Calculated properties

| Compound | Symmetry | System | observed | Functional | Remark | Result |
|---|---|---|---|---|---|---|
| SnBiSbTe4 | R3m | - | - | DFT (LDA) | without LO-TO splitting | highest Γ-point phonon frequency 160 cm⁻¹ |
| indium phosphide | - | (110)-oriented film, thickness ≈ 8 Å, Al substituted for the outermost In | - | AM05 | - | electron work function 4.9 eV |
| orthorhombic tungsten diphosphide | - | neutral vacant P site (5-fold site), 36-atom host supercell, W-rich regime | - | PET-MAD-S 1.6 (machine-learned potential) | - | ΔE_f 2.3 eV |
| FeB-type TiSi | Pnma | Al substituting for Si, 1 in 16 | - | DFT-PBE | - | substitution energy 0.9 eV |
| dichromium carbide(10-10) | P-3m1 | 4.9-Å-thick slab | - | DFT-PBEsol | doubtful | average DOS within approximately ±0.2 eV of the Fermi level 1.004 states/eV per atom |
| lutetium iron gallium oxide LuFeGaO4 | R3m | neutral H interstitial defect, periodic cell with 28 atoms | - | DFT-PBE | - | total spin magnetic moment of the cell 15.06 Bohr magnetons |
| LaYB4C4 | P4/m | neutral La on the Y site, periodic cell with 40 atoms | - | DFT-PBEsol | - | average DOS within approximately ±0.4 eV of the Fermi level 0.184 states/eV per atom |
| lutetium indium oxide LuInO3 | R-3 | (0001) face, 9.8-Å-thick slab | - | r2SCAN+D3(BJ) | doubtful: it includes the strain energy of another functional's geometry | surface energy 2.0 J/m^2 |
| cuprous oxide | Pn-3m | F-on-O substitution, F doping level: 12.5% | undoped Cu2O (Pn-3m): band gap = 2.2 eV (direct) | r2SCANh | doubtful: the moment doesn't fit the electron count, so bands are partly filled on this k-mesh | calculated largest energy gap near the Fermi level 0.518 eV; calculated electronic gap between occupied and empty levels 0.000 eV; total spin magnetic moment of the cell 0.750 Bohr magnetons; maximum site-projected spin moment 0.046 Bohr magnetons |
| yttrium tantalum niobium oxide Y2TaNbO8 | C2 | neutral vacant O site (site 4 of 4), 24-site supercell, all Δμ = 0 relative to the elemental phases | - | MACE-MPA-0 (machine-learned potential) | - | ΔE_f 5.8 eV |
| chalcopyrite copper indium sulfide | - | Mn-on-Cu substitution, 1 out of 8 | - | PET-OMat-S (machine-learned potential) | - | substitution energy 0.1 eV |
| rosiaite (lead metaantimonate) | - | (11-20) face, 8.1-Å-thick slab | - | DFT-r2SCAN | - | CBM depth below vacuum 4.9 eV |
| 9R lithium(11-20) | R-3m | 7.7-Å-thick slab | - | DFT-PBEsol | - | surface energy 0.5 J/m^2 |
| lanthanum yttrium tantalum oxide LaYTa2O8 | C2 | neutral Y on the Ta site (site 1 of 2), 24-site supercell, all Δμ = 0 relative to the elemental phases | - | PET-OMat-S (machine-learned potential) | - | ΔE_f 3.9 eV |
| W2S3Se | Cm | atomically thin sheet, 1 ML | - | PBE+D3(BJ) | doubtful | CBM depth below vacuum 3.5 eV |
| chromium titanium sulfide Cr2TiS4 | C2/m | - | - | DFT-r2SCAN | doubtful: it includes the strain energy of another functional's geometry | E_form -1.2 eV atom⁻¹ |